{"formula": "Mg2Hf2AsP3", "sg": "Pm", "xc": "HSE06", "density of states within about 0.2 eV of the Fermi energy [states/eV per atom]": 0.095}
{"formula": "Mg3SSe2", "sg": "Immm", "xc": "r²SCAN", "ΔH_f [eV/atom]": -1.53}